Formula, System, Theory, Remark, "net GPC (Rh, 300 °C) [atoms/nm²]", "net GPC (Rh, 400 °C) [atoms/nm²]"
"thermal ALD of Rh on Rh(111) from Rh(CH2CHCHCH2)Cp, then O2, then CH3OH", "doses: 10 Pa for 2 s then 100 Pa for 10 s then 100 Pa for 10 s, with 5 s purges", a mean-field microkinetic model on optB88-vdW//rev-vdW-DF2 (worse than guessing on published processes), "this model missed its lab check; the precursor already loosens a ligand as it lands; the model has no sink for the precursor's carbon, so any that stays limits growth; self-limited growth", 2.0, 1.8